The Zr_Y defect in A-type Y2O3 (growth conditions giving the lowest defect formation energy) was studied in r2SCAN with HSE06 band edges, where its ΔHf (EF = E_VBM + Eg/2) equals -0.63 eV.
The Cu_Ge defect in zinc blende Ge0.5Si0.5 (growth conditions giving the lowest defect formation energy) was studied in r2SCAN with HSE06 band edges (remark: further charges may be stable), where its ΔHf (EF = E_VBM + Eg/2) equals 1.95 eV.